DFT results

When In on Ga's site next to Mn on Ga's site in wurtzite GaN (space group P63mc) (charge +2, spin 1, about C1 symmetry, nucleus: Mn with 4 N at 1.78 to 1.82 Å, part of the defect and with the most spin) is calculated with HSE06, the Voronoi spin population of the atom is 2.224 electrons, the N_s↑ − N_s↓ in the atom's PAW sphere is 0.016 electrons, the p contribution to the site's PAW-sphere spin magnetisation is -0.009 electrons and the d-orbital spin population in the atom's PAW sphere is 2.189 electrons.
When the reaction HCHO* → HCO* + H* on Ru(0001) precovered with 2.0 CH2CHCHCH2 per nm² (1.02 nm² cell) is calculated with rev-vdW-DF2 (remark: this method missed its lab check on clean surfaces' barriers; any barrier to entering the layer is left out), the transition-state energy relative to the gas-phase reactant is -1.27 eV.
When gallium hopping between interstitial positions in tetragonal moly disilicide (MoSi2) (space group I4/mmm) is calculated with r2SCAN (remark: not checked against measurements), the migration energy in the (001) plane is 0.46 eV and the barrier to long-range 3D migration is 2.83 eV.
We ran PBEsol on Mn ad-cluster of 2 atoms on a freestanding MoS2 sheet one layer thick, lacking one in 16 of its top S atoms (lowest-energy geometry found, no chemical reaction with the support) (remark: the same calculation in r2SCAN+rVV10 missed its lab check; each separated part has a vacancy of its own; the flat form isn't level) and found that its per-atom dissociation energy of the supported cluster into isolated adatoms is -0.91 eV and its ΔE for detaching one adatom to infinite separation on the surface is -1.81 eV.
We ran PBEsol on S diffusion along the coincidence interface of Ru(0001) with Si-terminated 3C-SiC(111) (commensurate 4:3 interface supercell, rotated 30°, SiC strained 1.4%/1.4%) (remark: the same calculation in r2SCAN missed its lab check; an idealized interface) and found that its energy of substitutional S above the most favourable S configuration there is 0.00 eV, its excess energy of the S_Ru–V_Ru defect complex over the most favorable S state there is 1.31 eV and its ΔE of the S interstitial or interstitialcy vs. the most stable S configuration there is 1.28 eV.
When the (Ga_Al + Zr_Al) complex in wurtzite aluminium nitride (charge 0, spin 1/2, about Cs symmetry, nucleus: Zr with 5 N at 2.06 to 2.72 Å, part of the defect and with the most spin) is calculated with PBEsol on HSE06 geometries, the Voronoi spin population of the atom is 0.518 electrons.
We ran RPBE//rev-vdW-DF2 on CHCHCCHCO(ads) on Ir(100) (remark: the same calculation in rev-vdW-DF2 missed its lab check) and found that its E_form (ref. CH4(g), H2O(g), H2(g)) is 6.21 eV.
When an O atom (neighbours In at 2.11 Å (which has 5 O), In at 2.14 Å (5 O), In at 2.16 Å (6 O), Zn at 2.39 Å (5 O)) in amorphous In-Zn mixed oxide with a molar In-to-Zn ratio of 2:1 (quenched structure 7, no defects, broadening of 1 eV, energy axis shifted so the ZnO peak matches experiment) is calculated with r2SCAN with a full core hole (remark: not checked against measurements; a learned potential made the glass), the absolute height of the 1st of 3 peaks in the oxygen K-edge absorption spectrum is 0.92 Mb, the oxygen K-edge photoabsorption cross section at peak 2 of 3 is 0.88 Mb and the O K-edge absorption cross section at the 3rd of 3 peaks is 0.76 Mb.
When an H atom (neighbours In at 1.82 Å (which has 3 O), In at 2.04 Å (4 O); nearest O at 2.64 and 2.67 Å; H at 2.29 Å) at an O vacancy holding two H (charge 0; as two H on metals; the missing O was bonded to 3 In; nearest metals In at 2.2 Å, In at 2.3 Å, In at 2.4 Å, In at 3.2 Å and In at 3.2 Å) in amorphous In2O3 is calculated with r2SCAN (remark: such values missed their lab check, which had only other elements; a learned potential made the glass), the ²H C_Q is 0.066 MHz and the asymmetry parameter of the nuclear quadrupole interaction is 0.10.
When an O vacancy filled by one H in amorphous In-Sn-Zn oxide, In:Sn:Zn atomic ratio 1:1:1 is calculated with HISS (remark: a learned potential made the glass; not checked against measurements; leaves out levels buried in the valence band; some of its traps are shallow in r2SCAN, and may ionise in a larger cell), the standard deviation among sites of the filled Kohn-Sham defect level, charge state -1 is 0.36 eV.
When the gas-phase ion-pair formation e⁻ + Cr(CO)4(PH3) → Cr(CO)3(PH3)⁻ + CO⁺ + e⁻ is calculated with r2SCAN-D4//ωB97X-D3(BJ) (remark: not checked against measurements), the thermodynamic threshold (T = 0 K) is 14.25 eV.
We ran r2SCAN on an O atom (bonded to 2 Ga and 1 Zn; 3.63 Å from the defect) at an O vacancy holding one H (charge +1; as H on metal; the missing O was bonded to 2 Ga and 1 Zn; nearest metals Ga at 1.7 Å, Zn at 2.0 Å, Ga at 2.5 Å, Ga at 2.8 Å and Ga at 3.2 Å) in amorphous Ga-Zn oxide (Ga:Zn = 5:1) (remark: such values missed their lab check; a learned potential made the glass) and found that its C_Q(¹⁷O) is -4.33 MHz and its asymmetry parameter of the nuclear quadrupole interaction is 0.85.